DFT results

## Zn2SiTe4 (space group I-42m), (101) surface
r²SCAN results
ionization potential: 5.43 eV

## CsCl-type cesium bromide (space group Pm$\bar{3}$m), (110) surface
r²SCAN results
ionization potential: 5.45 eV
observed: CsBr (Pm-3m): ionisation energy = 7.29 eV (photoelectric threshold)

## RbAlP (space group C2/m), (001) surface
r²SCAN results
ionization potential: 1.07 eV

## chalcopyrite CuBS$_2$, (110) surface
r²SCAN results
ionization potential: 5.54 eV

## CuSiON (space group Pmc21), (110) surface
r²SCAN results
ionization potential: 4.46 eV

## h-gallium telluride, (0001) surface
r²SCAN+rVV10 results
ionization potential: 5.15 eV
observed: GaTe (C2/m): ionisation energy = 4.95 eV

## WOI2Br (space group P42/mnm), (110) surface
r²SCAN results
ionization potential: 6.11 eV

## Cs$_2$K$_2$Cd$_3$O$_5$ (space group P$\bar{1}$), (010) surface
r²SCAN results
ionization potential: 2.38 eV